Calculated properties

Compound; Case; Functional; Remark; Result
gaseous MnCp(CO)(NCMe); name: (acetonitrile)(carbonyl)(cyclopentadienyl)manganese; PBE0-D3(BJ)//ωB97X-D3(BJ); "not checked against measurements; a ground state's spin is unsure"; "ionization energy without geometry relaxation 5.79 eV; adiabatic IE 5.30 eV; anion vertical detachment energy (after anion rearrangement) 1.67 eV"
gaseous Pt(C2Me2)(CO)2; name: (2-butyne)dicarbonylplatinum; B2GP-PLYP-D3(BJ)//ωB97X-D3(BJ); not checked against measurements; "ionization energy without geometry relaxation 8.38 eV; adiabatic IE 8.13 eV"
gaseous LaEt2(OH); name: diethyl(hydroxo)lanthanum; r2SCAN-D4//ωB97X-D3(BJ); not checked against measurements; "ionization energy without geometry relaxation 7.08 eV; adiabatic ionization energy (rearranged cation) 6.33 eV; electron affinity (adiabatic) 0.35 eV; vertical photodetachment energy of the anion 0.56 eV"
gaseous LaCl3(py); name: trichloro(pyridine)lanthanum; ωB97M-V//ωB97X-D3(BJ); not checked against measurements; "ionization energy without geometry relaxation 10.53 eV; adiabatic IE 9.40 eV; vertical first electron affinity 0.80 eV; electron affinity (adiabatic) 1.43 eV; vertical photodetachment energy of the anion 1.83 eV"